Simulation summary

Within HSE06, interstitial H in tetragonal LaVO4 (I41/amd) is found to have a (0/+) level relative to the valence band maximum of 3.20 eV and a (0/+) level's depth below the conduction band minimum of 1.39 eV.
Within r2SCAN+U, FeB2O4(010) (P-1) (top layer O, then B) is found to have an E_surf of 0.60 J/m2.
Within r2SCAN with HSE06 band edges, La on Ca's site in CaGaO(BO3) (Ccc2) (in the growth that favours it most) is found to have a formation energy with the Fermi level at midgap of -0.22 eV.
Within r2SCAN with HSE06 band edges, Vac(N) in Ca3VN3 (Cmcm) (Wyckoff site 8g, x = 0.19, y = 0.62, z = 0.25) is found to have a (+/2+) level relative to the valence band maximum of 0.31 eV, a (+/2+) level's depth below the conduction band minimum of 1.58 eV, a (0/+) level relative to the valence band maximum of 1.20 eV and a (0/+) level's depth below the conduction band minimum of 0.69 eV.
Lu(i) in Lu3Ga5O12 garnet was studied in r2SCAN with HSE06 band edges, where its (0/+) level relative to the valence band maximum equals 5.18 eV and its (0/+) level's depth below the conduction band minimum equals 0.02 eV.
Within r2SCAN+rVV10 with HSE06 band edges, Sb(i) in Ba2ZnSb2 (Ibam) (in the growth regime where the defect forms most readily) is found to have a formation energy with the Fermi level at midgap of 1.72 eV.
SrAl2SiO3N2(001) (P212121) (top layer O, then SrAlO, from the bulk band edges) was studied in HSE06, where its VBM depth below vacuum equals 5.86 eV.
Within r2SCAN+rVV10, Hf2CBrCl (P3m1) is found to have a calculated 1L band gap of 0.00 eV.